First-principles data

r²SCAN predicts that triclinic SnIn2GeTe4 in P1, #1 (remark: doubtful: it includes the strain energy of another functional's geometry) has an energy relative to the P2/m ordering of -0.986 meV/atom.

OFR2 predicts that monoclinic RuCo3Ni2Si4 in C2/m, #12 (remark: doubtful: it includes the strain energy of another functional's geometry) has an energy relative to the P2/m ordering of -14.78 meV/atom.

optPBE-vdW gives monoclinic SbTeSe4 in C2, #5 (remark: doubtful: it includes the strain energy of another functional's geometry) an energy relative to the P2/m ordering of -0.026 meV/atom.

HISS+SOC gives orthorhombic ZrHfCd2N4 in Cmmm, #65 (remark: doubtful: it includes the strain energy of another functional's geometry) an energy relative to the P2/m ordering of 266.2 meV/atom.

WC gives triclinic Sr4PSbICl in P1, #1 (remark: doubtful: it includes the strain energy of another functional's geometry) an energy relative to the P2/m ordering of 6.041 meV/atom.

vdW-DF-cx predicts that orthorhombic La4GeAsSe2 in Imma, #74 (Imma order with 62% unlike pairs) (remark: doubtful: it includes the strain energy of another functional's geometry) has an energy relative to the P2/m ordering of 3.768 meV/atom.

WC predicts that orthorhombic AgCa2SbS4 in Imma, #74 (Imma order with 46% unlike pairs) (remark: doubtful: it includes the strain energy of another functional's geometry) has an energy relative to the P2/m ordering of -0.248 meV/atom.

GGA-PBEsol predicts that SrCaPb2Te4 in Imma (Imma order with 62% unlike pairs) has an energy relative to the P2/m ordering of -9.154 meV/atom and a harmonic average of the effective mass of holes over crystal directions of 0.146 m₀.

r²SCAN predicts that orthorhombic PbCdLi2O4 in Imma, #74 (Imma order with 46% unlike pairs) has an energy relative to the P2/m ordering of 9.295 meV/atom.

GGA-PBEsol gives orthorhombic La4GeP2Se in Cmmm, #65 an energy relative to the P2/m ordering of 24.88 meV/atom.

GAM predicts that MgPbSn2Te4 in Cmmm has an energy relative to the P2/m ordering of -13.72 meV/atom.

mBEEF gives orthorhombic Ga3Sc5N8 in C222, #21 (remark: doubtful: it includes the strain energy of another functional's geometry) an energy relative to the P2/m ordering of 9.384 meV/atom.

r2SCAN+SOC gives Au4SnGeSb2 in Cmmm (remark: doubtful: it includes the strain energy of another functional's geometry) an energy relative to the P2/m ordering of -3.928 meV/atom.

WC gives orthorhombic LaCdSrBaTe4 in Imma, #74 (Imma order with 50% unlike pairs) (remark: doubtful: it includes the strain energy of another functional's geometry) an energy relative to the P2/m ordering of 1.285 meV/atom.

r2SCAN+rVV10+SOC predicts that triclinic W2ZrNbC4 in P-1, #2 (remark: doubtful: it includes the strain energy of another functional's geometry) has an energy relative to the P2/m ordering of 25.43 meV/atom.

vdW-DF-C09 predicts that orthorhombic InLaCa2S4 in Imma, #74 (Imma order with 46% unlike pairs) (remark: doubtful: it includes the strain energy of another functional's geometry) has an energy relative to the P2/m ordering of 0.449 meV/atom.